formula & system & theory & remark & isotropic ⁷³Ge hyperfine constant [MHz] & uniaxial part (A∥ − A$_{iso}$)/2 of the Ge-73 hyperfine tensor [MHz] \\
\hline
Ge & P–vacancy defect pair (PGe–VGe), at the measured lattice, charge 0, spin 1/2, about Cs symmetry, nucleus: Ge with 4 Ge at 2.44 to 2.49 Å, 5.86 Å from the atom with the most spin, mean of 2 alike & PBEsol on HSE06 geometries & probably depends on the cell's size; sensitive to the k-mesh; rough, as it's sensitive to the k-mesh; the isotropic part lacks core polarization & -7.49 & -1.93 \\